DFT results

Task: estimate the MS-PBEl result for LiGaSe2 (lithium gallium selenide) (P3m1, No. 156).
Answer: E_f -0.82 eV per atom

Q: What does OFR2 give for InAg2Sb (indium silver antimonide) (Pmmm, No. 47) (remark: doubtful: it relaxed to a cell whose proportions differ from the given one's by over 8%)?
A: The E_f is 0.13 eV per atom.

Task: estimate the SCAN result for CaGeO (P4/nmm, No. 129).
Answer: E_f -1.86 eV per atom

Q: What does AM05 give for intermetallic RhZn2Ga (P4/mmm, No. 123)?
A: The E_f is -0.33 eV per atom.

Q: What does rMS-RPBEl give for Y2NBi (P4/nmm)?
A: The E_f is -1.28 eV per atom.

Task: estimate the TM result for BiCuO2 (bismuth copper oxide) (P63/mmc, No. 194).
Answer: E_f -0.83 eV per atom

Task: estimate the PBEsol result for ordered MgSi0.5Sn0.5 (I4/mmm, No. 139).
Answer: E_f -0.01 eV per atom

Task: estimate the r2SCAN result for ScTiCu4GeAl (P4/mmm, No. 123).
Answer: E_f -0.32 eV per atom

Task: estimate the mBEEF result for Rb2Ag2ThO4 (rubidium silver thorium oxide) (C2/m, No. 12) (remark: doubtful: it includes the strain energy of another functional's geometry).
Answer: E_f -1.91 eV per atom

Task: estimate the SevenNet-l3i5 (machine-learned potential) result for ordered AgGe0.5Si0.5S2 (Fmm2, No. 42).
Answer: E_f -0.31 eV per atom

Q: What does LDA give for AgIn2AsTe2 (I-4m2, No. 119) (remark: doubtful: it includes the strain energy of another functional's geometry)?
A: The E_f is -0.18 eV per atom.

Q: What does LDA give for Cd3HgZn3S7 (R3m)?
A: The E_f is -0.69 eV per atom.

Q: What does r2SCAN give for K2YBiSe3S (Pm, No. 6)?
A: The E_f is -1.51 eV per atom.

Task: estimate the PET-OMAD-S (machine-learned potential) result for Ta3CN2 (Cm).
Answer: E_f -1.05 eV per atom

Q: What does HSE06 give for ordered Ta0.5Nb0.5Ru3 (P4/mmm, No. 123)?
A: The E_f is -0.23 eV per atom.

Task: estimate the r2SCAN+SOC result for intermetallic YRuGa (P-6m2, No. 187).
Answer: E_f -0.52 eV per atom

Q: What does MACE-MPA-0 (machine-learned potential) give for intermetallic Zr2RuCo3 (R-3m, No. 166)?
A: The E_f is -0.33 eV per atom.

Q: What does r2SCAN+rVV10 give for intermetallic Rh4Pt (I4/m, No. 87)?
A: The E_f is -0.02 eV per atom.

Q: What does optPBE-vdW give for ZrTa2C (zirconium tantalum carbide) (Cmmm, No. 65)?
A: The E_f is -0.46 eV per atom.

Task: estimate the SevenNet-0+D3(BJ) (machine-learned potential) result for ordered ZrS2Br1.5Cl0.5 (P1, No. 1).
Answer: E_f -1.40 eV per atom

Q: What does PBEsol give for TaIrSi2 (tantalum iridium silicide) (Pmc21, No. 26)?
A: The E_f is -0.35 eV per atom.

Q: What does WC give for intermetallic BaCu2Sn2 (C2/m, No. 12)?
A: The E_f is -0.37 eV per atom.

Task: estimate the N12 result for intermetallic Ta2Pt (I4/mmm, No. 139).
Answer: E_f -0.38 eV per atom

Task: estimate the PBEsol result for PdAuCuSn2 (P3m1).
Answer: E_f -0.23 eV per atom

Task: estimate the optB86b-vdW result for Cd5Se3Te2 (R3m) (remark: doubtful: it includes the strain energy of another functional's geometry).
Answer: E_f -0.47 eV per atom

Task: estimate the PET-OMat-S (machine-learned potential) result for intermetallic Ti5Rh3 (P4/mmm, No. 123).
Answer: E_f -0.65 eV per atom

Task: estimate the PBEsol result for ordered Sc0.5In0.25Ga0.25N (R-3m, No. 166).
Answer: E_f -1.01 eV per atom

Q: What does PET-MAD-S 1.6 (machine-learned potential) give for intermetallic MgSc3Cu2 (P4/mmm, No. 123)?
A: The E_f is -0.20 eV per atom.

Q: What does PBEsol give for intermetallic TiV2Ru (F-43m, No. 216)?
A: The E_f is -0.29 eV per atom.

Q: What does PBEsol give for ordered BaAl2Si1.5Sn0.5 (P-4m2, No. 115)?
A: The E_f is -0.27 eV per atom.

Task: estimate the rev-vdW-DF2 result for ZrSSe (P3m1).
Answer: E_f -1.56 eV per atom

Q: What does r2SCAN give for intermetallic Zr4NiCu3 (P4/mmm, No. 123)?
A: The E_f is -0.16 eV per atom.